First-principles data

r2SCAN+U with independent particles and r2SCAN+U's gap, where absorption reaches 1 per μm run on inverse trirutile WCr2O6, gap: own, wavelength: 589, thickness: 500 (remark: by direct transitions alone, 0.62 eV above the indirect gap) finished: optical absorption edge taken at α = 1 μm⁻¹ = 2.40 eV
r2SCAN with independent particles and HSE06's gap, where absorption reaches 1 per μm run on BaSiN2 in Cmce, gap: HSE06, wavelength: 589, thickness: 500 (remark: by direct transitions alone, 0.34 eV above the indirect gap) finished: optical absorption edge taken at α = 1 μm⁻¹ = 4.49 eV
r2SCAN with independent particles and HSE06's gap, where absorption reaches 1 per μm run on Y2CS in R-3m, gap: HSE06, wavelength: 589, thickness: 500 (remark: by direct transitions alone, 0.31 eV above the indirect gap) finished: optical absorption edge taken at α = 1 μm⁻¹ = 0.74 eV
r2SCAN with independent particles and HSE06's gap, where absorption reaches 1 per μm run on In4AsP3 in Amm2, gap: HSE06, wavelength: 589, thickness: 500 finished: optical absorption edge taken at α = 1 μm⁻¹ = 1.12 eV
r2SCAN+D4 with independent particles and HSE06's gap, where absorption reaches 1 per μm run on TiGe16Si15S48 in P1, gap: HSE06, wavelength: 589, thickness: 500 finished: optical absorption edge taken at α = 1 μm⁻¹ = 2.61 eV
r2SCAN+rVV10 with independent particles and HSE06's gap, where absorption reaches 1 per μm run on SnTi4O10 in P-1, gap: HSE06, wavelength: 589, thickness: 500 (remark: 0.54 eV above the gap) finished: optical absorption edge taken at α = 1 μm⁻¹ = 4.00 eV
r2SCAN with independent particles and HSE06's gap, where absorption reaches 1 per μm run on GaSr3N3 in P6_3/m, gap: HSE06, wavelength: 589, thickness: 500 (remark: by direct transitions alone, 0.32 eV above the indirect gap) finished: optical absorption edge taken at α = 1 μm⁻¹ = 1.77 eV
r2SCAN with independent particles and HSE06's gap, where absorption reaches 1 per μm run on orthorhombic TiY2O5, gap: HSE06, wavelength: 589, thickness: 500 (remark: by direct transitions alone, 0.17 eV above the indirect gap) finished: optical absorption edge taken at α = 1 μm⁻¹ = 5.35 eV
r2SCAN+U with independent particles and HSE06's gap, where absorption reaches 1 per μm run on Cs2NiO2 in I4/mmm, gap: HSE06, wavelength: 589, thickness: 500 (remark: by direct transitions alone, 0.03 eV above the indirect gap) finished: optical absorption edge taken at α = 1 μm⁻¹ = 4.23 eV
r2SCAN+rVV10 with independent particles and HSE06's gap, where absorption reaches 1 per μm run on MgRb4Cl6 in R-3c, gap: HSE06, wavelength: 589, thickness: 500 finished: optical absorption edge taken at α = 1 μm⁻¹ = 6.29 eV
r2SCAN with independent particles and HSE06's gap, where absorption reaches 1 per μm run on delafossite CuInO2 in R-3m, gap: HSE06, wavelength: 589, thickness: 500 (remark: by direct transitions alone, 1.40 eV above the indirect gap) finished: optical absorption edge taken at α = 1 μm⁻¹ = 3.08 eV
r2SCAN with independent particles and HSE06's gap, where absorption reaches 1 per μm run on BaHI in P4/nmm, gap: HSE06, wavelength: 589, thickness: 500 (remark: 0.90 eV above the gap) finished: optical absorption edge taken at α = 1 μm⁻¹ = 4.55 eV